compound & symmetry & system & theory & average transverse strain [%] \\
\hline
SnC$_{9}$Si$_{2}$ & P$\bar{4}$m2 & +1.2% strain applied along the [110] axis & r2SCAN & -0.256 \\
VO$_{2}$(R) & - & -1.2% strain applied along the [110] axis & r2SCAN & 0.185 \\
Ti$_{3}$Pt$_{2}$NiSi$_{3}$ & P3m1 & +1% strain applied along the [11$\bar{2}$0] axis & r2SCAN & -0.282 \\
MgAl10O16 & R3m & -1.6% uniaxial strain along [1-100] & HSE06 & 0.420 \\
MgScTi4Ni6 & I4/mmm & -1.6% uniaxial strain along [110] & r2SCAN & 0.597 \\
Ni$_{5}$Ag$_{3}$In$_{4}$ & P3m1 & +1.5% strain applied along the [11$\bar{2}$0] axis & r2SCAN & -0.663 \\
Ni$_{12}$AlSi$_{3}$ & P4/mmm & +1.5% strain applied along the [001] axis & r2SCAN & -0.503 \\
Pt$_{3}$Ni & P4/mmm & -0.8% strain applied along the [001] axis & PBEsol & 0.298 \\
La$_{9}$Co$_{2}$NiBi$_{3}$ & P$\bar{3}$m1 & -1.2% strain applied along the [1$\bar{1}$00] axis & r2SCAN & 0.418 \\
Lu$_{2}$SnO & P4/nmm & +1.5% strain applied along the [110] axis & r2SCAN & -0.214 \\
Mg$_{7}$Se$_{5}$Te$_{2}$ & R3m & +2% strain applied along the [11$\bar{2}$0] axis & r2SCAN & -0.672 \\
beta-GaSe & - & -2% strain applied along the [11$\bar{2}$0] axis & HSE06+D3 & 0.381 \\
Te & P3$_{1}$21 & +1.2% strain applied along the [0001] axis & HSE06 & -0.955 \\
tetragonal Mo$_{2}$B & - & -0.5% strain applied along the [001] axis & r2SCAN & 0.151 \\
wurtzite BeO & P63mc & -2.4% uniaxial strain along [1-100] & HSE06 & 0.481 \\
BeHgZn2Se4 & R3m & +1% uniaxial strain along [0001] & r2SCAN & -0.288 \\